Calculated properties

formula	space group	theory	ΔH_f [eV atom⁻¹]
Ge2Sb2Se5	Cm	PET-MAD-S 1.6 (machine-learned potential)	-0.19